Calculated properties

LAK on r2SCAN geometries gives an O atom (bonded to 1 Ga and 3 Zn; 2.96 Å from the defect) at an O vacancy (charge +2; the missing O was bonded to 1 Ga and 3 Zn; nearest metals Ga at 2.1 Å, Zn at 2.2 Å, Zn at 2.2 Å, Zn at 2.2 Å and Ga at 3.0 Å) in gallium zinc oxide (amorphous, 1 Ga per 1 Zn) (remark: such values missed their lab check; a learned potential made the glass; includes a lasting rearrangement of the glass; the sign means little, as η is near 1) a nuclear quadrupole coupling constant C_Q of ¹⁷O of -1.66 MHz.
LAK on r2SCAN geometries gives an O atom (bonded to 5 Zn at 2.01 to 2.13 Å) in indium zinc oxide (amorphous, 1 In per 5 Zn) (defect-free quenched configuration #1) (remark: such values missed their lab check; a learned potential made the glass) a nuclear quadrupole coupling constant C_Q of ¹⁷O of -1.83 MHz.
r2SCAN with semicore states predicts that an O atom (bonded to 1 In and 2 Ga at 1.83 to 2.17 Å) in low-density amorphous InGaZnO4 (5.24 g/cm³) (defect-free quenched configuration #3) (remark: such values missed their lab check; a learned potential made the glass; the sign means little, as η is near 1) has a nuclear quadrupole coupling constant C_Q of ¹⁷O of 4.99 MHz.
HSE06 on r2SCAN geometries gives an O atom (bonded to 1 In, 1 Ga and 1 Zn; 3.26 Å from the defect) at interstitial H (charge -1; as a hydroxyl; nearest metals In at 2.6 Å, Zn at 2.7 Å, In at 2.7 Å, In at 2.7 Å and In at 2.8 Å) in amorphous InGaZnO_x (In/Ga/Zn molar ratio 2/1/2) (remark: such values missed their lab check; a learned potential made the glass; it may ionize in a larger cell; metals trap two of the electrons, and in HSE06 such forms are almost never as stable as charge +1; includes a lasting rearrangement of the glass) a nuclear quadrupole coupling constant C_Q of ¹⁷O of -3.40 MHz.
LAK on r2SCAN geometries gives an O atom (bonded to 2 In and 2 Zn; 2.76 Å from the defect) at an O vacancy holding one H (charge -1; as H on metal; the missing O was bonded to 2 In and 2 Zn; nearest metals Zn at 1.5 Å, In at 2.1 Å, In at 2.2 Å, Zn at 2.4 Å and In at 3.4 Å) in amorphous In-Ga-Zn oxide (In:Ga:Zn = 2:1:1) (remark: such values missed their lab check; a learned potential made the glass; it may ionize in a larger cell; metals trap two of the electrons, and in HSE06 such forms are almost never as stable as charge +1) a nuclear quadrupole coupling constant C_Q of ¹⁷O of -1.97 MHz.
r²SCAN predicts that an O atom (neighbours Zn at 1.92 Å (which has 4 O), Zn at 1.97 Å (6 O), In at 2.12 Å (5 O), Ga at 2.17 Å (6 O); 2.95 Å from the defect) at an O vacancy (charge 0; the missing O was bonded to 1 In, 1 Ga and 2 Zn; nearest metals Zn at 1.8 Å, Ga at 2.1 Å, In at 2.5 Å, Zn at 2.6 Å and Zn at 2.9 Å) in amorphous InGaZnO_x (In/Ga/Zn molar ratio 1/1/2) (remark: such values missed their lab check; a learned potential made the glass) has a nuclear quadrupole coupling constant C_Q of ¹⁷O of 2.87 MHz and a quadrupole asymmetry parameter η of 0.22.
r²SCAN predicts that an O atom (bonded to 4 Zn; 3.06 Å from the defect) at an O vacancy holding one H (charge +1; as H on metal; the missing O was bonded to 4 Zn; nearest metals Zn at 1.7 Å, Zn at 2.0 Å, Zn at 2.4 Å, Zn at 2.6 Å and Zn at 3.4 Å) in indium zinc oxide (amorphous, 1 In per 3 Zn) (remark: such values missed their lab check; a learned potential made the glass; includes a lasting rearrangement of the glass) has a nuclear quadrupole coupling constant C_Q of ¹⁷O of -2.15 MHz and a quadrupole asymmetry parameter η of 0.73.
r²SCAN predicts that an O atom (bonded to 1 In, 1 Ga and 1 Zn; 2.71 Å from the defect) at interstitial H (charge -1; as a hydroxyl; nearest metals Zn at 2.3 Å, Zn at 2.3 Å, Zn at 2.5 Å, In at 2.7 Å and In at 3.1 Å) in amorphous InGaZnO_x (In/Ga/Zn molar ratio 4/2/3) (remark: such values missed their lab check; a learned potential made the glass; it may ionize in a larger cell; metals trap two of the electrons, and in HSE06 such forms are almost never as stable as charge +1) has a nuclear quadrupole coupling constant C_Q of ¹⁷O of 4.71 MHz and a quadrupole asymmetry parameter η of 0.48.
r²SCAN predicts that an O atom (bonded to 1 In and 3 Zn; 3.33 Å from the defect) at an O vacancy (charge 0; the missing O was bonded to 1 In, 1 Ga and 1 Zn; nearest metals In at 1.9 Å, Zn at 2.0 Å, Ga at 2.0 Å, Zn at 3.2 Å and Zn at 3.3 Å) in amorphous InGaZnO_x (In/Ga/Zn molar ratio 1/1/4) (remark: such values missed their lab check; a learned potential made the glass; it may ionize in a larger cell) has a nuclear quadrupole coupling constant C_Q of ¹⁷O of -2.14 MHz and a quadrupole asymmetry parameter η of 0.76.
HSE06 on r2SCAN geometries gives an O atom (bonded to 3 In and 1 Zn at 2.10 to 2.20 Å) in amorphous In-Ga-Zn oxide (In:Ga:Zn = 10:1:1) (defect-free, quenched sample 1) (remark: such values missed their lab check; a learned potential made the glass) a nuclear quadrupole coupling constant C_Q of ¹⁷O of -2.07 MHz.
HSE06 on r2SCAN geometries gives an O atom (bonded to 4 In; 2.70 Å from the defect) at interstitial H (charge +1; as a hydroxyl; nearest metals In at 2.7 Å, In at 2.7 Å, In at 2.8 Å, In at 3.1 Å and In at 3.3 Å) in amorphous In2O3 (remark: such values missed their lab check; a learned potential made the glass; includes a lasting rearrangement of the glass) a nuclear quadrupole coupling constant C_Q of ¹⁷O of 2.09 MHz.
r2SCAN with semicore states gives an O atom (bonded to 2 In, 1 Ga and 1 Zn at 1.89 to 2.40 Å) in amorphous InGaZnO_x (In/Ga/Zn molar ratio 4/1/1) (defect-free quenched configuration #3) (remark: such values missed their lab check; a learned potential made the glass) a nuclear quadrupole coupling constant C_Q of ¹⁷O of 2.01 MHz.
r²SCAN gives an O atom (bonded to 1 Ga and 3 Zn at 1.88 to 2.02 Å) in gallium zinc oxide (amorphous, 1 Ga per 5 Zn) (defect-free quenched configuration #1) (remark: such values missed their lab check; a learned potential made the glass) a nuclear quadrupole coupling constant C_Q of ¹⁷O of 2.95 MHz and a quadrupole asymmetry parameter η of 0.04.